DFT results

formula  space group  case  functional  remark  result
chalcopyrite-type LiPN2  -  -  r2SCAN meta-GGA  -  largest Pockels coefficient 0.81 pm/V; largest n3r 6.53 pm/V; largest n3r over the permittivity along the field 0.81 pm/V
KNaNdNbO5  P4/nmm  -  r2SCAN meta-GGA  -  strongest infrared line 362 cm-1; strongest infrared line's intensity 1752 km/mol; total infrared intensity 5963 km/mol; highest polar longitudinal frequency 850 cm-1
Bi3InSe6  R3m  -  HSE06 + spin-orbit coupling  -  undoped carriers of each sign (300 K) 1.3e+16 per cm³; undoped carriers of each sign (600 K) 6.8e+17 per cm³; undoped carriers of each sign (900 K) 3.9e+18 per cm³
Ba4PtO6  R-3c  -  r2SCAN meta-GGA  -  rms displacement along one axis at 298 K (Ba) 0.090 Å; rms displacement along one axis at 298 K (Pt) 0.065 Å; rms displacement along one axis at 298 K (O) 0.093 Å
Ba4AgAuO6  Cmcm  -  HSE06 hybrid DFT  -  electronic permittivity 4.55; refractive index 2.13; birefringence 0.081; reflectance below the gap 0.131; electronic polarisability 28.5 Å³ per formula unit
HoSeF  Pnma  -  r2SCAN meta-GGA  -  electron Frohlich coupling 3.83; electron polaron binding 135 meV; hole Frohlich coupling 2.51; hole polaron binding 87 meV; hole polaron mass 1.4 m_e; mean longitudinal polar phonon 33 meV
ZnGa2Te2Se2  P1  -  r2SCAN and r2SCAN+rVV10  -  static dielectric constant 10.9
SrAu2  Imma  -  r2SCAN meta-GGA  -  resistivity at 300 K (a) 12 μΩ cm; resistivity at 300 K (b) 25 μΩ cm; resistivity at 300 K (c) 15 μΩ cm
Bi3O4Cl  C2/c  calculated at 300 K  r2SCAN meta-GGA  -  median free path (heat carriers) 5.1 nm; median speed (heat carriers) 1.5 km/s; median lifetime (heat carriers) 4.3 ps
Sr6CaZr(BO3)6  R-3  -  r2SCAN meta-GGA  -  vibrational free energy (50 K) 86 meV/atom; vibrational free energy (100 K) 85 meV/atom; vibrational free energy (200 K) 75 meV/atom; vibrational free energy (298 K) 58 meV/atom; vibrational free energy (600 K) -26 meV/atom; vibrational free energy (1000 K) -189 meV/atom
ZnBeTe2  Cm  -  r2SCAN+rVV10 and r2SCAN  -  strongest infrared line 412 cm-1; strongest infrared line's intensity 267 km/mol; total infrared intensity 1063 km/mol; highest polar longitudinal frequency 476 cm-1
ordered SrTe0.8S0.2  I4/mmm  electrons  r2SCAN + spin-orbit coupling  -  Seebeck coefficient at 600 K (doping 1e+18 per cm³) -569 μV/K; Seebeck coefficient at 600 K (doping 1e+19 per cm³) -372 μV/K; Seebeck coefficient at 600 K (doping 1e+20 per cm³) -186 μV/K; Seebeck coefficient at 600 K (doping 1e+21 per cm³) -55 μV/K
ZnPtTeO6  P42nm  -  r2SCAN meta-GGA  -  strongest infrared line 517 cm-1; strongest infrared line's intensity 1933 km/mol; total infrared intensity 6410 km/mol; highest polar longitudinal frequency 774 cm-1
BaLa2Ti3O10  Cmcm  -  r2SCAN meta-GGA  -  strongest infrared line 126 cm-1; strongest infrared line's intensity 2457 km/mol; total infrared intensity 24113 km/mol; highest polar longitudinal frequency 880 cm-1
Na10Be4Si4O17  P-43m  -  r2SCAN meta-GGA  signs depend on the cell's orientation  electrons' part of the Pockels coefficient (r41) 0.18 pm/V
AgGeTeO6  C2/c  calculated at 300 K  r2SCAN meta-GGA  -  lattice thermal conductivity 10 W/(m K); isotopically pure lattice thermal conductivity 10 W/(m K); lattice thermal conductivity in 100 nm grains 6.2 W/(m K); lattice thermal diffusivity 3.9 mm²/s; isochoric heat capacity 2.53 MJ/(m³ K); heat capacity weighted anharmonic linewidth percent of frequency 1.1